Simulation summary

isolated Hg⁰–Pb⁰ atom pair, lowest state found, impact parameter b = 0, vs. Ecm | scalar-relativistic ωB97M-V (remark: not checked against measurements) | distance of closest approach (at 300 eV): 1.075 Å | distance of closest approach (at 1000 eV): 0.814 Å | distance of closest approach (at 3000 eV): 0.608 Å
isolated K⁰–Rb⁰ atom pair, lowest state found, impact parameter b = 0, vs. Ecm | scalar-relativistic CCSD(T) (remark: not checked against measurements) | distance of closest approach (at 1 eV): 2.535 Å | distance of closest approach (at 3 eV): 2.198 Å | distance of closest approach (at 10 eV): 1.822 Å | distance of closest approach (at 30 eV): 1.475 Å | distance of closest approach (at 100 eV): 1.103 Å | distance of closest approach (at 300 eV): 0.813 Å
isolated H⁰–Ne⁰ atom pair, lowest state found, impact parameter b = 0, vs. Ecm | scalar-relativistic CCSD(T) (remark: not checked against measurements) | distance of closest approach (at 1 eV): 1.438 Å | distance of closest approach (at 3 eV): 1.064 Å | distance of closest approach (at 10 eV): 0.670 Å | distance of closest approach (at 30 eV): 0.473 Å | distance of closest approach (at 100 eV): 0.3111 Å | distance of closest approach (at 300 eV): 0.1885 Å
an isolated pair of neutral S and Bi atoms, lowest electronic state found, head-on collision, by centre-of-mass energy | scalar-relativistic r2SCAN (remark: not checked against measurements) | distance of closest approach (at 300 eV): 0.864 Å | distance of closest approach (at 1000 eV): 0.619 Å | distance of closest approach (at 3000 eV): 0.4302 Å